DFT results

InGaZnO4 (P2/m), vacancy of In, Ga and Zn ordered in rows, charge -2, spin 1/2, on the In site with 6 O at a mean 2.19 Å, about Cs symmetry, nucleus: Ga with 5 O at 1.86 to 2.21 Å, 4.62 Å from the atom with the most spin, mean of 2 alike by r²SCAN on HSE06 geometries (remark: the isotropic part lacks core polarization; in a test radical the isotropic part was over 25% off the all-electron value) -> ⁶⁹Ga isotropic hyperfine coupling -7.55 MHz, axial hyperfine coupling constant b of ⁶⁹Ga (with A∥ = a + 2b) 0.36 MHz
monoclinic gallium sesquioxide, interstitial H paired with a substitutional N impurity at the O site, charge +1, spin 1/2, on the O site with 3 Ga at a mean 1.87 Å, about C1 symmetry, nucleus: Ga with 5 O at 1.95 to 2.11 Å and 1 N at 1.96 Å, 1.96 Å from the atom with the most spin by HSE06 hybrid DFT (remark: this charge is never the stable one; the isotropic part lacks core polarization) -> ⁶⁹Ga isotropic hyperfine coupling -106 MHz, axial hyperfine coupling constant b of ⁶⁹Ga (with A∥ = a + 2b) 1.94 MHz
wurtzite gallium mononitride (#186), Ga vacancy defect paired with a substitutional O impurity at the N site, charge 0, spin 1, about Cs symmetry, nucleus: Ga with 4 N at 1.92 to 1.95 Å, 1.92 Å from the atom with the most spin, mean of 2 alike, the higher in isotropic coupling's size of 2 such by PBEsol on HSE06 geometries (remark: the ground state is unsure; the isotropic part lacks core polarization) -> ⁶⁹Ga isotropic hyperfine coupling -41.4 MHz, axial hyperfine coupling constant b of ⁶⁹Ga (with A∥ = a + 2b) 0.81 MHz
zinc-blende GaP (F-43m), interstitial H, charge 0, spin 1/2, about C3v symmetry, nucleus: Ga with 4 P at 2.36 Å, 3.87 Å from the atom with the most spin, mean of 3 alike by r²SCAN on HSE06 geometries (remark: this charge is never the stable one; the isotropic part lacks core polarization; in a test radical the isotropic part was over 25% off the all-electron value) -> ⁶⁹Ga isotropic hyperfine coupling 60.3 MHz, axial hyperfine coupling constant b of ⁶⁹Ga (with A∥ = a + 2b) 3.66 MHz
zinc-blende GaAs (F-43m), interstitial C, charge 0, spin 1, about Cs symmetry, nucleus: Ga with 1 C at 1.97 Å and 3 As at 2.43 to 2.54 Å, 1.97 Å from the atom with the most spin, the lower in isotropic coupling's size of 2 such by DD-PBE0 on HSE06 geometries (remark: the isotropic part lacks core polarization) -> ⁶⁹Ga isotropic hyperfine coupling 88.0 MHz, axial hyperfine coupling constant b of ⁶⁹Ga (with A∥ = a + 2b) 4.11 MHz